Simulation summary

Crystal & Symmetry & Method & Result \\
\hline
Ca$_3$Cu$_2$Au$_9$ intermetallic & Immm & r2SCAN & Bader volume averaged over Ca sites 13.6 Å³; Bader volume averaged over Cu sites 13.4 Å³; Bader volume averaged over Au sites 23.8 Å³ \\
Ag$_3$GeF$_9$ & C2/c & r2SCAN & Bader volume averaged over Ag sites 17.4 Å³; Bader volume averaged over Ge sites 5.5 Å³; Bader volume averaged over F sites 14.1 Å³ \\
LaAg$_3$Ga$_3$ intermetallic & P2$_1$/m & r2SCAN & Bader volume averaged over La sites 23.1 Å³; Bader volume averaged over Ag sites 20.4 Å³; Bader volume averaged over Ga sites 18.4 Å³ \\
KInGe$_2$O$_6$ & C2/c & r2SCAN & Bader volume averaged over K sites 16.9 Å³; Bader volume averaged over In sites 11.6 Å³; Bader volume averaged over Ge sites 7.8 Å³; Bader volume averaged over O sites 15.0 Å³ \\
Cs$_4$AuSF & I4mm & r²SCAN+rVV10 & Bader volume averaged over Cs sites 37.9 Å³; Bader volume averaged over Au sites 50.3 Å³; Bader volume averaged over S sites 46.0 Å³; Bader volume averaged over F sites 15.9 Å³ \\
ytterbium palladium arsenide (YbPd$_2$As$_2$) & I4/mmm & r2SCAN & Bader volume averaged over Yb sites 16.7 Å³; Bader volume averaged over Pd sites 18.4 Å³; Bader volume averaged over As sites 19.7 Å³ \\
rubidium calcium gallium fluoride (RbCaGaF$_6$) & Imma & r2SCAN & Bader volume averaged over Rb sites 26.9 Å³; Bader volume averaged over Ca sites 12.0 Å³; Bader volume averaged over Ga sites 6.4 Å³; Bader volume averaged over F sites 15.5 Å³ \\
La$_4$PtGa$_3$ intermetallic & Pmm2 & r2SCAN & Bader volume averaged over La sites 25.8 Å³; Bader volume averaged over Pt sites 30.9 Å³; Bader volume averaged over Ga sites 27.8 Å³ \\
NH$_5$FeP$_3$O$_{10}$ & C2/c & r²SCAN+U & Bader volume averaged over N sites 15.2 Å³; Bader volume averaged over H sites 2.6 Å³; Bader volume averaged over Fe sites 7.4 Å³; Bader volume averaged over P sites 2.9 Å³; Bader volume averaged over O sites 16.6 Å³ \\
barium neodymium iron oxide (Ba$_2$Nd$_2$Fe$_4$O$_{11}$) & Cmmm & r²SCAN+U & Bader volume averaged over Ba sites 21.4 Å³; Bader volume averaged over Nd sites 15.8 Å³; Bader volume averaged over Fe sites 8.0 Å³; Bader volume averaged over O sites 12.5 Å³ \\
SrLaPtAu intermetallic & Amm2 & r2SCAN & Bader volume averaged over Sr sites 19.1 Å³; Bader volume averaged over La sites 23.7 Å³; Bader volume averaged over Pt sites 32.6 Å³; Bader volume averaged over Au sites 32.6 Å³ \\
cobalt vanadium bromide (CoVBr$_6$) & C2/m & r²SCAN+U+rVV10 & Bader volume averaged over Co sites 11.1 Å³; Bader volume averaged over V sites 9.2 Å³; Bader volume averaged over Br sites 33.4 Å³ \\